Simulation summary

compound; symmetry; method; Zr 4d orbital occupancy per atom; centroid of the occupied Zr 4d PDOS (EF = 0) [eV]; Pt 5d orbital occupancy per atom; centroid of the occupied Pt 5d PDOS (EF = 0) [eV]
Zr4Pt; I4/m; DFT-r2SCAN; 3.1; -1.61; 8.9; -4.12